First-principles data

HSE06 hybrid DFT run on BiLiSr (P6̄m2, #187) (remark: without LO-TO splitting) finished: top zone-centre optical mode = 364 cm⁻¹
r2SCAN meta-GGA run on PbSr₅Te₆ (P3̄1m, #162) finished: heat of formation = -1.72 eV per atom
PBEsol0 run on Al₂Ti₆O (Fm3̄m, #225), in the Ti₆In₂O lattice (remark: doubtful) finished: computed energy band gap = 1.02 eV
DFT (PBEsol) run on NiLaO₃ (P4/mbm, #127) finished: D(E) averaged from about 0.2 eV below to about 0.2 eV above E_F = 0.309 states/eV per atom, spin polarisation of the electronic states near the Fermi level = -20.67 %, maximum spin magnetic moment on a single atom = 0.268 μB
HSE06+D3 run on paraelectric thiourea (thiocarbamide), +2.4% axial strain along [001] at fixed cross-section finished: computed energy band gap = 4.69 eV
r2SCAN+D4 run on NiAs-type BaO (P63/mmc), -3% biaxial strain in the (10-10) plane, other dimensions held (remark: doubtful) finished: m_h* (harmonic average over directions) = 0.909 mₑ
DFT (PBEsol) run on In₃Co₄Mn (R3̄m, #166), biaxial ε_∥ = +1%, (0001) plane finished: magnetic moment = 0.68 μ_B/atom
HSE06 hybrid DFT run on ZnCo₃Ti₂ (R3̄m, #166) finished: D(E) averaged from about 0.2 eV below to about 0.2 eV above E_F = 0.686 states/eV per atom
DFT (PBEsol) run on IrCo₂TiSi₅ (P3m1, #156), biaxial ε_∥ = -1%, (0001) plane finished: D(E) averaged from about 0.2 eV below to about 0.2 eV above E_F = 0.566 states/eV per atom, strain energy = 2.110 meV atom⁻¹, half-trace of the in-plane stress tensor (compression negative) = -1.550 GPa
SCAN run on BiSc₂Y₂Se₃ (Cmmm, #65), in the Y₂Sc₂BiTe₃ lattice finished: D(E) averaged from about 0.2 eV below to about 0.2 eV above E_F = 0.598 states/eV per atom
SevenNet-l3i5 (machine-learned potential) run on LiNi₄Hf (F4̄3m, #216) finished: V/N = 12.8 A^3/atom
r2SCAN meta-GGA run on MgBa₂As₂ (Ibam, #72) finished: conduction-band effective mass = 0.37 mₑ
r2SCAN+rVV10 run on Pb2SeBr2 (R-3m) finished: heat of formation = -1.00 eV per atom
GFN1-xTB (tight binding) run on Rh₇W (Fm3̄m, #225) finished: v_L (polycrystal) = 5.183 km s⁻¹, shear sound speed (polycrystalline) = 2.802 km s⁻¹, Θ_D (elastic) = 382.5 K
DFT (PBEsol) run on PtNiTe₁₀ (C2/m, #12) finished: computed energy band gap = 0.00 eV
AM05 run on BaRhSO6 (P312), +2.25% shear strain between [0001] and [11-20] finished: D(E) averaged from about 0.2 eV below to about 0.2 eV above E_F = 0.662 states/eV per atom, spin polarisation of the electronic states near the Fermi level = -5.09 %, maximum spin magnetic moment on a single atom = 0.078 μB